Computed values

When Ag2Pb2S3 in I213 is calculated with r²SCAN+rVV10, the mean atomic volume is 22.5 A^3/atom.
When La₂BaO₄ in I-42d is calculated with HSE06, the calculated energy band gap is 4.93 eV.
When AlLu₃O₆ in R3 is calculated with r2SCAN, the ΔHf is -3.62 eV per atom.
When WGdRa₂O₆ in P-6m2 is calculated with r²SCAN+U, the mean atomic volume is 16.1 A^3/atom.
When Cu₃AgLu₄O₁₂ in Pm is calculated with r2SCAN, the calculated direct band gap is 1.40 eV.
When CoK₂I₃F in P2₁/m is calculated with the learned potential PET-OMATPES, at its own relaxed structure and not DFT's, the MLIP-relaxed volume is 37.50 A^3/atom, the E_f (MLIP energies, MLIP-relaxed geometries) is -1.518 eV per atom and the ML-potential decomposition energy (negative if stable, all structures relaxed with the same potential) is 45 meV atom⁻¹.
We ran r2SCAN on K2NaGaP2 in Ibam and found that its crystal density is 2.54 g cm⁻³, its formation energy with respect to competing phases is -53 meV atom⁻¹ and its E_coh is 2.67 eV per atom. In experiments on K2NaGaP2 (Ibam), the density is 2.521 g/cm³ (orthorhombic, X-ray density).
We ran r2SCAN on SnSc₃B in Pm-3m and found that its crystal density is 4.37 g cm⁻³, its E_coh is 4.99 eV per atom and its N(EF) is 0.241 per eV per atom.
When monticellite (MgCaSiO₄) in Pnma is calculated with G0W0@r²SCAN, before the exciton, the calculated fundamental gap from G0W0 without electron–hole interaction is 8.02 eV.
When AlNaCs₂As₂ in Ibam is calculated with PBE, the crystal density is 3.96 g cm⁻³ and the E_coh is 2.55 eV per atom.
When Be₂ZnN₂ in I4/mmm is calculated with HSE06, the calculated direct band gap is 4.04 eV and the crystal density is 3.67 g cm⁻³.
When NiBe2 in I4/mmm is calculated with r2SCAN, the shear elastic modulus is 126 GPa and the modulus of elasticity is 302 GPa.
When Fe₂CaO₅ in Pmmn is calculated with r2SCAN, the ΔHf is -1.87 eV per atom.
We ran HSE06 on Na2Li5O2Cl3 in I4/mmm and found that its calculated direct band gap is 5.92 eV.
When LuNa₃Sb₂ in Pn-3m is calculated with r2SCAN, the ΔHf is -0.67 eV per atom.
When calcite-type SrCO₃ in R-3c is calculated with r2SCAN, the crystal density is 3.40 g cm⁻³ and the E_coh is 6.00 eV per atom. In experiments on SrCO3 (Pnma), the density is 3.7 g/cm³ (288 to 298 K).